DFT results

| Compound | Method | Remark | Adsorption energy at the step's foot, from the free atom (negative if bound) [eV] |
|---|---|---|---|
| isolated Rh(ads) at step B (triangular microfacet) of Pd(111) | r²SCAN+rVV10 | this method missed its lab check on metal adatoms; the adatom is metastable, as it's lower once it enters or rearranges the surface; the slab's magnetism may be an artefact | -4.629 |
| isolated Mn(ads) at step B (triangular microfacet) of Re(0001) | RPBE | the same calculation in r2SCAN+rVV10 missed its lab check on metal adatoms | -3.233 |